SrSbO3 in C2/m; M11-L (remark: doubtful); hole mass (harmonic mean over directions): 0.963 m_e
Co2Ru4Ni6Cu3 in C2/m, -1.5% uniaxial strain along [010]; HSE12 (remark: doubtful); energy relative to the unstrained cell: 0.930 meV/atom; uniaxial stress, positive in tension: -2.237 GPa
Ge5Si8C in R3m; LDA; volume: 18.9 Å³/atom
BaSeP2O8 in C2/m, no. 12; HSE06; theoretical smallest direct gap: 4.550 eV
CuCN in P6mm, no. 183, +2.4% (11-20) biaxial strain, out-of-plane dimension fixed; BLYP (remark: doubtful: it relaxed to a cell whose proportions differ from the given one's by over 8%); hole mass (harmonic mean over directions): 3.382 m_e; energy relative to the unstrained cell: 16.77 meV/atom; mean in-plane stress, positive in tension: 5.291 GPa
NbPt2S3Se3 in Cm; rev-vdW-DF2; formation energy: -0.57 eV/atom
Sc2Se2Te in Immm, no. 71, -1% isotropic strain within the (001) plane; LDA; volume: 24.7 Å³/atom
Ir2Ni in P-3m1, no. 164, +1.5% isotropic strain within the (11-20) plane; MACE-MPA-0 (machine-learned potential); volume: 13.8 Å³/atom
Ag2CoAu9 in C2/m, no. 12; optB86b-vdW; net magnetic moment: 0.15 μB/atom
HfPt2S2Se4 in P3m1, no. 156, under 0.5 GPa pressure; rev-vdW-DF2; density of states within about 0.2 eV of the Fermi level: 0.097 states/eV per atom
ScAgZnAl in F-43m, no. 216; r²SCAN; theoretical band gap: 0.00 eV
moganite (SiO2), ε = +3% along [100], all other strain components zero; DD-r2SCANH; theoretical band gap: 10.27 eV; vs expt.: unstrained SiO2 (amorphous): band gap = 9.1 eV
Ru3Se4 in R-3m; vdW-DF-cx (remark: doubtful: it includes the strain energy of another functional's geometry); formation energy: 0.13 eV/atom
Pt5Au in Cmmm, no. 65; r²SCAN; reflectance at 589 nm: 75.21 %; refractive index at 589 nm: 2.002; refractive index at 193 nm: 1.556; extinction coefficient at 193 nm: 1.252
Au2HgSiSe4 in Pmn21, no. 31; EV93; mean electron effective mass: 0.47 m_e
Zr5Cu2Al in I4/mmm; PET-OMat-S (machine-learned potential); volume: 19.1 Å³/atom
Ca2Sr2SiGe in P-4m2, no. 115; r²SCAN (remark: doubtful); mean electron effective mass: 0.52 m_e
Ag6Au2In in Immm, no. 71; PBEsol; formation energy: -0.07 eV/atom
MgCuZn2O4 in I-42m, no. 121; PBEsol+SOC; theoretical band gap: 0.00 eV
Fe2CoNi in P4/mmm, no. 123; WC; net magnetic moment: 1.93 μB/atom
IrCo2RuSi4 in Pmmm, no. 47, under 15 GPa pressure; TPSS; theoretical band gap: 0.00 eV
CrAsS2 in C2/m, no. 12, cell parameters taken from CrSbS2; r2SCAN+rVV10; density of states within about 0.4 eV of the Fermi level: 0.280 states/eV per atom; largest spin moment on one atom: 2.866 μB
LiH3N3C3Se3Cl in R3m, no. 160; HSE06+D3; volume: 18.1 Å³/atom
LuGa3C3 in Cc; r²SCAN; mean electron effective mass: 0.59 m_e
K2ZrTiO6 in Cm, no. 8; PBEsol (remark: doubtful); hole mass (harmonic mean over directions): 4.171 m_e
TaSe2 in P21/c, no. 14; r²SCAN; density: 8.149 g/cm³; mean distance to the nearest neighbour: 2.498 Å; lattice constant a: 6.957 Å; lattice constant b: 6.421 Å; lattice constant c: 7.025 Å; β of the conventional cell: 118.3 °; vs expt.: TaSe2 (2H, P63/mmc): density = 8.66 g/cm³
NbV5 in P-3m1; MACE-MPA-0 (machine-learned potential); volume: 14.2 Å³/atom
BaPbHfNbO6 in P42/mmc, no. 131; r²SCAN; density: 8.512 g/cm³; mean distance to the nearest neighbour: 2.211 Å; lattice constant a: 5.810 Å; lattice constant c: 8.228 Å
Mn3WO6 in R-3, no. 148; r²SCAN (remark: not the ground state; doubtful); mean electron effective mass: 1.84 m_e
NaAuO2 in Cmcm, no. 63, ε_[010] = +2%, uniaxial; AM05; mean electron effective mass: 0.77 m_e
Y3LuSc2O9 in P3m1, no. 156; PBEsol; theoretical band gap: 3.15 eV
AuGaSTe in Cc; HSE06; theoretical smallest direct gap: 2.478 eV; hole mass (harmonic mean over directions): 0.575 m_e; shear modulus (Hill average): 13.34 GPa; Young's modulus (Hill average): 33.20 GPa; Poisson's ratio (Hill average): 0.244; longitudinal speed of sound in a polycrystal: 2.448 km/s